Computed values

the Sn_Al substitution at the CSL Σ5 (310)[001] symmetric tilt boundary in θ CuAl2 (0.91 nm² per solute atom) was studied in PBEsol (remark: not checked against measurements), where its solute binding energy at the most stable site relative to a substitutional site in bulk CuAl2, negative if bound equals -0.25 eV.